DFT results

r2SCAN meta-GGA gives ordered TiSb0.5P0.5 (space group P6_3/mmc) a ΔHf of -1.01 eV per atom. r2SCAN meta-GGA gives Fe6Ga6Sc (space group Immm) a ΔHf of -0.28 eV per atom. r2SCAN+rVV10 gives Ga4MgPt (space group I4/mcm) a ΔHf of -0.36 eV per atom. r2SCAN meta-GGA gives Co2GaHf (space group Fm-3m) a ΔHf of -0.47 eV per atom. r2SCAN meta-GGA predicts that BaGe5 (space group Imma) has a ΔHf of -0.19 eV per atom. r2SCAN+rVV10 predicts that GaSn2Bi (space group I-42d) has a ΔHf of 0.05 eV per atom. r2SCAN meta-GGA gives C3Fe17Ho2 (space group R-3m) a ΔHf of -0.07 eV per atom. HSE06 hybrid DFT gives RbLaW2O8 (rubidium lanthanum tungstate) (space group C2/m) a ΔHf of -2.57 eV per atom. r2SCAN+D4 predicts that (C2H10N2)Br2 (space group C2/m) has a ΔHf of -0.40 eV per atom. r2SCAN+rVV10 gives HgIn2Se3 (space group C2/m) a ΔHf of -0.51 eV per atom. r2SCAN+rVV10 gives Co2Ge2Nd (space group I4/mmm) a ΔHf of -0.57 eV per atom. r2SCAN meta-GGA predicts that Ba2Cl2Te (space group P-3m1) has a ΔHf of -2.61 eV per atom. DFT (PBEsol) predicts that MnP-type molybdenum monoarsenide has a ΔHf of -0.29 eV per atom. r2SCAN+rVV10 gives SiS (silicon monosulfide) (space group Cmc2_1) a ΔHf of -0.49 eV per atom. r2SCAN meta-GGA predicts that DyAlO3 (space group Pnma) has a ΔHf of -3.67 eV per atom. Measurements on DyAlO3 (Pnma) find a formation enthalpy of -1794.6 kJ/mol (perovskite, 298 K). r2SCAN meta-GGA predicts that BiInS2 (space group R-3m) has a ΔHf of -0.40 eV per atom. r2SCAN meta-GGA gives AsHZr (space group P-6m2) a ΔHf of -1.07 eV per atom. r2SCAN meta-GGA gives CaMn2P2 (space group P-3m1) a ΔHf of -0.99 eV per atom. r2SCAN+rVV10 predicts that As5CsS8 (space group Cm) has a ΔHf of -0.28 eV per atom. r2SCAN+rVV10 gives Bi2SeS2 (space group R3m) a ΔHf of -0.43 eV per atom. r2SCAN+rVV10 gives GeInPt (space group P4/nmm) a ΔHf of -0.45 eV per atom. r2SCAN meta-GGA gives Se7Sn5 (space group C2/m) a ΔHf of -0.41 eV per atom. r2SCAN meta-GGA gives BSbZr2 (space group P6_3/mmc) a ΔHf of -0.77 eV per atom. r2SCAN+rVV10 gives BaAl2Se2S2 (space group Cccm) a ΔHf of -1.62 eV per atom. r2SCAN+rVV10 predicts that GeS2 (germanium disulfide) (space group P4_2/nmc) has a ΔHf of -0.37 eV per atom. Experimentally, GeS2 (phase not stated) has a formation enthalpy of -125.4 kJ/mol (298 K). r2SCAN+rVV10 gives KLaTe2 (space group R-3m) a ΔHf of -1.75 eV per atom. r2SCAN meta-GGA gives Fe10Al6B (space group P-31m) a ΔHf of -0.12 eV per atom. r2SCAN+rVV10 gives scheelite-type yttrium orthovanadate a ΔHf of -3.33 eV per atom. PBE0 predicts that Dy2MgO6Ti (space group P2_1/c) has a ΔHf of -3.46 eV per atom. r2SCAN meta-GGA predicts that Ag3Sc2 (space group I4/mmm) has a ΔHf of -0.26 eV per atom. HSE06 hybrid DFT gives BiLuS3 (space group R3c) a ΔHf of -1.28 eV per atom. r2SCAN+rVV10 predicts that NiIr3 (space group I4/mmm) has a ΔHf of 0.01 eV per atom.